Computed values

RuSc$_3$C$_4$ in Immm by PBEsol → formation energy from the elements -0.54 eV/atom
AlZnHgCuTe$_4$ in I$\bar{4}$, H$_{i}$ by the study of a defect (r2SCAN+rVV10, against HSE06's band edges) → defect formation energy at mid-gap under the most favorable growth conditions 1.90 eV
NiGa3V4O16 in P-1 by r2SCAN+U → density 4.42 g/cm3, formation energy with respect to competing phases 33 meV/atom
SnCl$_4$ (tin tetrachloride) in P2$_1$/c, (011) surface by r2SCAN+rVV10 → specific surface energy 0.10 J m-2
(10$\bar{1}$3)-oriented VB$_3$ surface in P6$_3$/mmc by r2SCAN → specific surface energy 2.98 J m-2
Zr$_4$HfN$_4$ in I4/m by r2SCAN → formation energy from the elements -1.74 eV/atom
La2AgAlB9 in I4/mmm by r2SCAN → density 5.27 g/cm3, formation energy with respect to competing phases 31 meV/atom, cohesive energy of the solid 5.94 eV/atom, Fermi-level density of states 0.15 per eV per atom
Ca$_2$Sr$_3$As$_3$ in P6$_3$/mcm by r2SCANh → calculated min. direct gap 0.62 eV, density 4.01 g/cm3, formation energy with respect to competing phases 34 meV/atom
C$_{11}$O$_{20}$S$_2$ in P$\bar{1}$ by HSE06 → calculated min. direct gap 6.02 eV
Cs2BaSrI6 in P21/c by PBEsol, at the ground state's structure → Ce(III) 5d level depth below E$_C$ (est.) 1.77 eV
HfS2 in P-3m1, neutral S vacancy by r2SCAN → vacancy-induced change in total magnetic moment 0.00 μB
(12$\bar{3}$1)-oriented Ga$_3$Sr$_3$Ge$_2$SbO$_{14}$ surface in P321 by r2SCAN → specific surface energy 1.28 J m-2
Ruddlesden–Popper TiLaKO$_4$ by r2SCAN → magnetic moment 0.00 μB per atom
PaCu$_2$RbS$_4$ in C2/m by r2SCAN → formation energy from the elements -1.31 eV/atom
Ru$_2$HfSi$_2$ in I4/mmm by r2SCAN → formation energy from the elements -0.78 eV/atom
InNaGeSe$_4$ in P1 by r2SCAN+rVV10 → atomic volume 28.9 Å^3/atom
TlZr$_2$B$_3$ in P$\bar{6}$m2 by r2SCAN → density 8.44 g/cm3, cohesive energy of the solid 6.13 eV/atom, Fermi-level density of states 0.273 per eV per atom
Pm$_{31}$CaN$_{31}$S in P1 by HSEsol (remark: 4f levels left out) → calculated electronic band gap 0.75 eV
(11$\bar{2}$4)-oriented TaGaBa$_2$O$_6$ surface in P6$_3$mc by r2SCAN → specific surface energy 1.18 J m-2
Cr2Ge3O12 in P21/c by r2SCAN+rVV10 → bulk modulus K 108 GPa
TlIn$_5$Hf$_2$B$_8$O$_{24}$ in R$\bar{3}$ by r2SCAN → atomic volume 11.3 Å^3/atom
Cs2Mg2PtTiSb2O12 in P21/m, no spin by r2SCAN → density 4.75 g/cm3, cohesive energy of the solid 4.76 eV/atom
Cu$_2$BaTeSe in Pnma by a fit to the RPA's screening (on r2SCAN's bands) → screening parameter μ 1.28 Å⁻¹
La17ZrZn17AlSi18 in Pmm2 by r2SCAN → atomic volume 22.3 Å^3/atom
Ge3Nb14N12 in P-6m2 by PBEsol → magnetic moment 0.00 μB per atom
Sn$_4$Co$_7$Zr$_4$ in P$\bar{4}$3m by r2SCAN → shear modulus 79 GPa, Young's modulus (Y) 202 GPa
ThLa$_2$Te$_3$ in Immm by r2SCAN → shear modulus 22 GPa, Young's modulus (Y) 60 GPa
HfAgCsS$_3$ in P2$_1$/m by HSE06 → formation energy from the elements -1.33 eV/atom
B2 MgAg in Pm-3m, (211) surface by r2SCAN → specific surface energy 1.07 J m-2
Bi$_3$La$_2$Ba$_2$ in R$\bar{3}$m by r2SCAN+rVV10 (remark: the magnetic order is undecided) → magnetic moment 0.13 μB per atom
MgBe3Se4 in Amm2 by r2SCAN+rVV10 → magnetic moment 0.00 μB per atom
CdRb$_2$O$_2$ in I4/mmm by HSE06 → calculated electronic band gap 3.03 eV